Computed values

Calculations on NaRb4NBr2 in R-3m with vdW-DF-C09 (remark: doubtful: it includes the strain energy of another functional's geometry) yield a formation energy from the elements of -0.83 eV/atom.
Calculations on tetragonal Cs2MgH4 in I4/mmm, No. 139 ((100)-plane biaxial strain: +1.2%) with GLLB-SC yield a calculated band-gap energy of 6.33 eV.
With GFN1-xTB (tight binding), we obtain for monoclinic InGaAlAs3 in Cm, No. 8 a min. optical phonon freq. at Γ (imag. as negative) of 20.50 1/cm.
Calculations on cubic TiRh2In in Fm-3m, No. 225 (with the lattice vectors of MgRh2In) with SG4 yield a DOS within ~0.2 eV of EF of 0.933 states/eV per atom and an average Fermi velocity of 2.471 10⁵ m/s.
Calculations on rhombohedral Sc2Co3Ga in R-3m, No. 166 with TASK yield a DOS within ~0.2 eV of EF of 1.123 states/eV per atom.
Calculations on orthorhombic HZnOF in Pnma, No. 62 (applied [100]–[010] shear of +3%) with MN12-SX yield a calculated smallest valence-to-conduction band gap at the same k-point of 4.585 eV.
Calculations on monoclinic Mg2Zn2Se3Te in Cm, No. 8 with MS0 (remark: doubtful: it includes the strain energy of another functional's geometry) yield a formation energy from the elements of -0.76 eV/atom.
With DFT-PBEsol, we obtain for Pt2SnSiS2 in P21 a K0 of 145 GPa.
Calculations on trigonal lithium indium telluride in P-3m1, No. 164 (uniaxial strain ∥ [11-20]: -1.5%) with MS1 yield a mean atomic volume of 26.9 Å3/atom.
With DFT (LDA), we obtain for orthorhombic Sc3Bi2Se in Immm, No. 71 a formation energy from the elements of -1.08 eV/atom.
Calculations on tetragonal Be2ZnCdSe4 in I-4, No. 82 with DFT-r2SCAN yield an average high-frequency dielectric constant of 6.075, a static refractive index n(0) averaged over directions of 2.465 and a birefringence Δn (ne − no) of -0.064.
Calculations on Po3TeCl4 in Cm with optPBE-vdW yield a mean atomic volume of 32.7 Å3/atom.
Calculations on monoclinic Cs5H3F2 in C2/m, No. 12 with PBE0-1/3 yield a calculated band-gap energy of 5.17 eV.
With DFT (LDA), we obtain for ringwoodite (magnesium orthosilicate) (uniaxial strain ∥ [111]: -3%) a strain energy of 8.834 meV/atom and a uniaxial stress (tension positive) of -9.883 GPa.
Calculations on rhombohedral RbGaH in R-3m, No. 166 (with the lattice vectors of KGaH) with r2SCAN+rVV10 yield a DOS within ~0.2 eV of EF of 0.043 states/eV per atom.
Calculations on trigonal In3TeSeS in P3m1, No. 156 with DFT-HSE06 (remark: doubtful) yield a DOS within ~0.2 eV of EF of 0.402 states/eV per atom.
With DFT-r2SCAN, we obtain for trigonal Sn7Ge4Si in P3m1, No. 156 a formation energy from the elements of 0.10 eV/atom.
Calculations on trigonal HgZn3STe3 in P3m1, No. 156 ((10-10)-plane biaxial strain: +2.4%) with PBEsol+U yield a mean atomic volume of 27.4 Å3/atom.
With DFT-r2SCAN, we obtain for trigonal Al6AsN5 in P31m, No. 157 (remark: doubtful) an orientationally averaged effective hole mass (harmonic average) of 1.723 m_e.
With N12-SX, we obtain for Sr2IrH5 in I4mm a calculated smallest valence-to-conduction band gap at the same k-point of 1.261 eV.
Calculations on hexagonal Hf3Rh3Ni2B in P-62m, No. 189 with LDA (VWN) yield a DOS within ~0.4 eV of EF of 0.469 states/eV per atom.
With r2SCAN+rVV10, we obtain for CaClI in P3m1 a min. optical phonon freq. at Γ (imag. as negative) of 106.5 1/cm.
With DFT-PBEsol, we obtain for TaGe2 in I4/mmm (on the lattice of MoGe2) an intrinsic resistivity at 300 K of 8.0 μΩ-cm. Experimentally, unstrained TaGe2 (P6222) has a resistivity of 70.5 μΩ cm (298 K).
Calculations on orthorhombic B5PAs2Sb2 in Imm2, No. 44 with DFT-PBEsol (remark: doubtful) yield an average high-frequency dielectric constant of 10.78, a mean phonon thermal conductivity κph at a temperature of 300 K of 153.1 W/(m·K), a mean κ_lat of the monoisotopic crystal at room temperature of 179.8 W/(m·K) and a static refractive index n(0) averaged over directions of 3.283.
Calculations on orthorhombic La2NiCu in Amm2, No. 38 with DFT-PBEsol yield a DOS within ~0.2 eV of EF of 1.002 states/eV per atom, an average Fermi velocity of 2.962 10⁵ m/s, a Voigt–Reuss–Hill shear modulus of 12.86 GPa, a modulus of elasticity (Hill average) of 35.57 GPa, a Poisson's ratio νH in the Hill approximation of 0.383 and a polycrystalline longitudinal elastic wave velocity vl of 3.055 km s⁻¹.
With MN12-SX, we obtain for Y2GeBrCl in C2/m a calculated band-gap energy of 0.63 eV.
With DFT-r2SCAN, we obtain for tetragonal Sr3CaCl8 in I4/mmm, No. 139 (remark: without LO-TO splitting) a highest-frequency Γ mode without LO–TO splitting of 217 1/cm.
Calculations on tetragonal SnSi2 in I-4m2, No. 119 with PET-OMAD-S (machine-learned potential) yield a mean atomic volume of 24.4 Å3/atom.
With DFT-HSE06, we obtain for rhombohedral Ta2W4Mo in R-3m, No. 166 a mean atomic volume of 16.3 Å3/atom.
With HISS, we obtain for trigonal Mg2Pb2SSe3 in P3m1, No. 156 (remark: without LO-TO splitting) a highest-frequency Γ mode without LO–TO splitting of 324 1/cm.
With rev-vdW-DF2, we obtain for orthorhombic In2Ga2AsSb3 in Pmm2, No. 25 ((100)-plane biaxial strain: -2%) a mean atomic volume of 30.9 Å3/atom.
Calculations on trigonal Mg2CdP2 in P3m1, No. 156 with PET-OMAD-S (machine-learned potential) (remark: without LO-TO splitting) yield a highest-frequency Γ mode without LO–TO splitting of 315 1/cm.